Simulation summary

At the DFT-HSE06 level, Cs8FN9O5Se (space group #1) shows a calculated E_g (direct) of 3.15 eV and a calculated band-gap energy (incl. SOC) of 3.14 eV. At the r2SCAN+rVV10 level, Br2Cl4ORu2 (space group #8) shows a total magnetic moment per atom of 0.00 μB/atom.